First-principles data

crystal & space group & system & method & remark & result \\
\hline
FeCo3Ge (001) & Cmcm, no. 63 & 5.9 Å film & r2SCAN+rVV10 & - & calculated band gap 0.0 eV \\
Ta2O5 & Cmmm, no. 65 & neutral O vacancy defect (v_{O}) (site 2 of 3), 28-atom cell, Ta-rich & r2SCAN meta-GGA & doubtful: it includes the strain energy of another functional's geometry & formation energy E_f 1.9 eV \\
TaWCo6 & Pmm2, no. 25 & - & DFT (PBEsol) & - & D(E) averaged from about 0.4 eV below to about 0.4 eV above E_F 1.104 states/eV per atom; spin polarisation of the electronic states near the Fermi level -10.93 %; maximum local spin moment 0.623 μ_B \\
GaAl2N3 (010) & Cc, no. 9 & 14.1 Å film & DFT (PBEsol) & - & surface energy σ 2.2 J/m2 \\
C11b Ti2Pd & - & Ru substituting for Ti (Ru_{Ti}), 1 in 18 & DFT-LDA & doubtful: it includes the strain energy of another functional's geometry & ΔE_sub 0.5 eV \\
Pd2GeO6 & - & neutral O vacancy defect (v_{O}) (next to 3 Pd) in a sheet, 27-atom cell & HISS & doubtful & CBM depth below vacuum 7.1 eV \\
HfTe2Se & Pm & - & r2SCAN+D3(BJ) & - & B_0 34 GPa \\
Bi2Fe4O9 & Pbam & P substituting for O (site 1 of 4), 1 in 18 & r2SCAN+rVV10 & not the ground state & maximum local spin moment 4.068 μ_B \\
zinc-blende MgSe & - & Nb substituting for Mg (Nb_{Mg}), 1 in 27 & r2SCAN+rVV10 & - & total spin magnetic moment of the cell 3 μ_B; maximum local spin moment 1.927 μ_B \\
In2CuMnS4 & I-42m, no. 121 & - & HSEsol & - & maximum local spin moment 4.236 μ_B \\
Ru2Co3Al5 (110) & P4/mmm, no. 123 & 8.2 Å film & r2SCAN+rVV10 & - & calculated band gap 0.0 eV \\
Hf2Zr3C2N3 & I4/mmm & (110) surface, 9.2 Å film & HSE06 hybrid DFT & doubtful: it includes the strain energy of another functional's geometry & surface energy σ 1.6 J/m2 \\